DFT results

Formula & Symmetry & Case & Method & Remark & Result \\
\hline
(100) YNi4Sb2 surface & P42/mnm & d_slab = 7.4 Å & HSE06 hybrid DFT & - & electronic density of states near the Fermi level (within about 0.2 eV) 0.824 states/eV per atom \\
(110) TiV5Mn4 surface & P4/mmm & d_slab = 8.1 Å & HSE06 hybrid DFT & - & electronic density of states near the Fermi level (within about 0.2 eV) 0.574 states/eV per atom \\
TiV6Mn2 & C2/m & (100) surface, 17.6 Å film & DFT-LDA & - & electronic density of states near the Fermi level (within about 0.2 eV) 1.158 states/eV per atom \\
LaRhPF & P4/nmm & - & DFT (PBEsol) & - & electronic density of states near the Fermi level (within about 0.2 eV) 0.364 states/eV per atom; modulus of rigidity (Hill average) 74.72 GPa; E_Hill 189.4 GPa; C11 229.1 GPa; C12 110.2 GPa; C13 90.08 GPa \\
(110) MnFe2CoNi2 surface & P4/mmm & d_slab = 6.9 Å & DFT-LDA & doubtful & electronic density of states near the Fermi level (within about 0.2 eV) 1.179 states/eV per atom \\
MgLa2Y & I-4m2 & (100) surface, 12.3 Å film & r2SCAN meta-GGA & - & electronic density of states near the Fermi level (within about 0.2 eV) 1.339 states/eV per atom \\
Pu & Fddd & (010) surface, 6.9 Å film & HSE06 hybrid DFT & - & electronic density of states near the Fermi level (within about 0.2 eV) 1.275 states/eV per atom \\
VW8 & I4/mmm & (100) surface, 14.1 Å film & r2SCAN meta-GGA & - & electronic density of states near the Fermi level (within about 0.2 eV) 0.668 states/eV per atom \\
Pd2Al & - & (001) thin film, approx. thickness 15 Å, Au instead of the outermost Pd & LDA (VWN) & doubtful & electronic density of states near the Fermi level (within about 0.2 eV) 0.357 states/eV per atom \\
ScAuCuGa & F-43m & - & DFT-LDA & - & electronic density of states near the Fermi level (within about 0.2 eV) 0.381 states/eV per atom; avg. Fermi velocity vF 6.261 10⁵ m/s \\
ZrNb2WN4 & P3m1 & (11-20) surface, 4.5 Å film & DFT (PBEsol) & - & electronic density of states near the Fermi level (within about 0.2 eV) 0.700 states/eV per atom \\
(110) HfRuFeGa surface & F-43m & d_slab = 8.6 Å & r2SCAN meta-GGA & - & electronic density of states near the Fermi level (within about 0.2 eV) 0.592 states/eV per atom; spin polarization P close to the Fermi level -42.12 %; maximum local spin moment 2.805 μ_B \\
(11-20) MgIr2Zn6 surface & R-3m & d_slab = 14.6 Å & HSE06 hybrid DFT & - & electronic density of states near the Fermi level (within about 0.2 eV) 0.247 states/eV per atom \\
(010) GdRu2B2 surface & Fddd & d_slab = 4.4 Å & PBEsol+SOC & - & electronic density of states near the Fermi level (within about 0.2 eV) 0.768 states/eV per atom; maximum local spin moment 6.737 μ_B; maximum magnitude of the site-projected orbital moment 0.073 μ_B \\
(111) Ca8Rh surface & Fm-3m & d_slab = 12.7 Å & r2SCAN meta-GGA & doubtful & electronic density of states near the Fermi level (within about 0.2 eV) 0.931 states/eV per atom \\
(111) NiCd3 surface & Pm-3m & d_slab = 4.7 Å & r2SCAN meta-GGA & doubtful & electronic density of states near the Fermi level (within about 0.2 eV) 0.636 states/eV per atom \\
MoNi8 & I4/mmm & (100) surface, 3.7 Å film & r2SCAN meta-GGA & - & electronic density of states near the Fermi level (within about 0.2 eV) 0.966 states/eV per atom; spin polarization P close to the Fermi level -44.29 %; maximum local spin moment 0.742 μ_B \\
Y3RhIn2Al3 & P-62m & - & r2SCAN meta-GGA & doubtful & electronic density of states near the Fermi level (within about 0.2 eV) 0.361 states/eV per atom \\
ScHf2Si2 & P4/mbm & - & r2SCAN+SOC & - & electronic density of states near the Fermi level (within about 0.2 eV) 0.839 states/eV per atom \\
(001) YFe4Sn6 surface & I-42m & d_slab = 14.1 Å & r2SCAN meta-GGA & - & electronic density of states near the Fermi level (within about 0.2 eV) 0.511 states/eV per atom; spin polarization P close to the Fermi level -27.54 %; maximum local spin moment 2.798 μ_B \\
RhCu2Al3 & P-3m1 & - & SOGGA & - & electronic density of states near the Fermi level (within about 0.2 eV) 0.230 states/eV per atom \\
Sr2PtIn6 & P-3m1 & (10-10) surface, 11.4 Å film & DFT (PBEsol) & doubtful & electronic density of states near the Fermi level (within about 0.2 eV) 0.488 states/eV per atom \\
(100) Ti6CN3 surface & P21/m & d_slab = 8.0 Å & HSE06 hybrid DFT & - & electronic density of states near the Fermi level (within about 0.2 eV) 0.324 states/eV per atom \\
(110) MnRhCoSi surface & F-43m & d_slab = 8.1 Å & r2SCAN meta-GGA & - & electronic density of states near the Fermi level (within about 0.2 eV) 0.434 states/eV per atom; spin polarization P close to the Fermi level 32.13 %; maximum local spin moment 3.948 μ_B \\